Computed values

Formula, Symmetry, System, Functional, Remark, Calculated bandgap [eV], experiment
zinc monosulfide, -, "(10-10)-oriented slab, roughly 13 Å in thickness, outermost S sites occupied by Se", HSE06@PBE, -, 2.72, -
TiWGe2Si2, C2, "(100) face, 6.2 Å thick", DFT (LDA), -, 0.00, -
FeNiSi2, Pmn21, "(010) face, 10.6 Å thick", DFT (LDA), doubtful, 0.00, -
PbB2C2, I4/mcm, -, hybrid DFT (HSE06), -, 0.00, -
InGa3Se4, Cm, "sheet, 1 layer", HSE06@PBE, -, 2.59, -
K8Ag2Au2Bi3Sb, Cm, -, HSE06@PBE, -, 1.45, -
WMo2, Fmmm, "(001) face, 20.0 Å thick", DFT-PBEsol, -, 0.00, -
Heusler compound CrRu2Si, -, "(110) face, 4.1 Å thick", DFT-PBEsol, not the ground state, 0.00, -
AlN, F-43m, -, revPBE, -, 3.31, "band gap = 5.34 eV (zinc blende, indirect)"
SnGeBi4Te8, P-1, "two-dimensional (2D) nanosheet, 2-layer stack", HSE06@PBE, -, 0.90, -
Bi2BrI5, Cm, "two-dimensional (2D) nanosheet, 4-layer stack", hybrid DFT (HSE06), -, 2.79, -
ScGaN2, P3m1, "(11-20) face, 5.0 Å thick", HSE03, -, 2.30, -
Sc4In4AlGaN10, Pm, -, HSE03, -, 2.75, -
PbSeO3, P21/m, "sheet, 2 layers", vdW-DF2, -, 2.67, bulk PbSeO3 (P21/m): band gap = 3.17 eV
La3YAl4O12, Im-3m, -, hybrid DFT (HSE06), -, 4.77, -
Sc2BiAlO6, R3, -, DFT-PBE, -, 2.58, -